Computed values

Q: What does CCSD(T)//ωB97X-D3(BJ) give for gaseous Fe(OH) (name: hydroxoiron) (remark: not checked against measurements; a ground state's spin is unsure)?
A: The VIE is 7.76 eV, the adiabatic ionisation potential (AIP) is 7.65 eV, the vertical electron affinity is 1.15 eV and the electron affinity E(optimized neutral) − E(optimized anion) is 1.21 eV.

Task: estimate the PBE0-D3(BJ)//ωB97X-D3(BJ) result for gaseous TiFCl (name: chlorofluorotitanium).
Answer: VIE 8.21 eV

Task: estimate the CCSD(T)//ωB97X-D3(BJ) result for gaseous Re(O)H (name: hydridooxorhenium) (remark: not checked against measurements; a ground state's spin is unsure).
Answer: VIE 8.78 eV, adiabatic ionisation potential (AIP) 8.49 eV, vertical electron affinity 1.13 eV and electron affinity E(optimized neutral) − E(optimized anion) 1.30 eV

Q: What does ωB97M-V//ωB97X-D3(BJ) give for gaseous CCl2I (name: dichloroiodomethyl radical) (remark: not checked against measurements)?
A: The VIE is 8.07 eV, the vertical electron affinity is 1.00 eV, the electron affinity E(optimized neutral) − E(optimized anion) is 2.15 eV and the first VDE of the corresponding monoanion is 3.13 eV.

Task: estimate the ωB97M-V//ωB97X-D3(BJ) result for gaseous Nb(OEt) (name: ethoxoniobium) (remark: not checked against measurements).
Answer: VIE 6.40 eV, adiabatic ionisation potential (AIP) 5.98 eV, vertical electron affinity 0.66 eV, electron affinity E(optimized neutral) − E(optimized anion) 0.71 eV and first VDE of the corresponding monoanion 0.73 eV

Task: estimate the B2GP-PLYP-D3(BJ)//ωB97X-D3(BJ) result for gaseous MoI2 (name: molybdenum diiodide) (remark: not checked against measurements).
Answer: VIE 7.98 eV, adiabatic ionisation potential (AIP) 7.94 eV and electron affinity E(optimized neutral) − E(optimized anion) 2.80 eV

Q: What does r²SCAN-D4//ωB97X-D3(BJ) give for gaseous PtO(OH)2 (name: dihydroxooxoplatinum) (remark: not checked against measurements)?
A: The VIE is 9.15 eV, the adiabatic ionisation potential (AIP) is 9.03 eV, the vertical electron affinity is 1.23 eV, the electron affinity E(optimized neutral) − E(optimized anion) is 2.59 eV and the first VDE of the corresponding monoanion is 3.29 eV.

Task: estimate the CCSD(T)//ωB97X-D3(BJ) result for gaseous Ta(OH) (name: hydroxotantalum) (remark: not checked against measurements; spin-contaminated).
Answer: VIE 6.97 eV, vertical electron affinity 0.33 eV and electron affinity E(optimized neutral) − E(optimized anion) 0.49 eV

Q: What does ωB97M-V//ωB97X-D3(BJ) give for gaseous AlH(OtBu) (name: (tert-butoxo)hydridoaluminium) (remark: not checked against measurements)?
A: The VIE is 7.33 eV, the adiabatic ionization energy (rearranged cation) is 6.46 eV, the vertical electron affinity is 0.78 eV, the electron affinity E(optimized neutral) − E(optimized anion) is 1.22 eV and the first VDE of the corresponding monoanion is 1.55 eV.

Q: What does B2GP-PLYP-D3(BJ)//ωB97X-D3(BJ) give for gaseous MgCp(SH) (name: (cyclopentadienyl)(sulfanyl)magnesium) (remark: not checked against measurements)?
A: The VIE is 8.82 eV, the adiabatic ionisation potential (AIP) is 8.67 eV, the electron affinity E(optimized neutral) − E(optimized anion) is 0.25 eV and the first VDE of the corresponding monoanion is 0.94 eV.

Q: What does PBE0-D3(BJ)//ωB97X-D3(BJ) give for gaseous Si(O)Me (name: methyloxosilicon) (remark: not checked against measurements)?
A: The VIE is 9.05 eV, the adiabatic ionisation potential (AIP) is 8.25 eV, the vertical electron affinity is 1.47 eV, the electron affinity E(optimized neutral) − E(optimized anion) is 1.75 eV and the first VDE of the corresponding monoanion is 1.89 eV.

Task: estimate the CCSD(T)//ωB97X-D3(BJ) result for gaseous ZrCl4 (name: zirconium tetrachloride).
Answer: VIE 12.01 eV

Q: What does CCSD(T)//ωB97X-D3(BJ) give for gaseous GaH(PH3) (name: hydrido(phosphine)gallium) (remark: not checked against measurements)?
A: The VIE is 7.83 eV, the adiabatic ionisation potential (AIP) is 7.37 eV, the vertical electron affinity is 0.07 eV, the electron affinity E(optimized neutral) − E(optimized anion) is 0.16 eV and the first VDE of the corresponding monoanion is 0.27 eV.

Task: estimate the B2GP-PLYP-D3(BJ)//ωB97X-D3(BJ) result for gaseous BF(OH2) (name: aquafluoroboron) (remark: not checked against measurements; the neutral has a lower form).
Answer: VIE 10.40 eV, adiabatic ionisation potential (AIP) 7.87 eV and adiabatic electron affinity (anion is a weakly bound complex of fragments) 2.47 eV

Task: estimate the PBE0-D3(BJ)//ωB97X-D3(BJ) result for gaseous HfS (name: hafnium monosulfide) (remark: not checked against measurements).
Answer: VIE 7.48 eV and adiabatic ionisation potential (AIP) 7.45 eV

Task: estimate the PBE0-D3(BJ)//ωB97X-D3(BJ) result for gaseous Ga(NH2) (name: amidogallium).
Answer: VIE 9.03 eV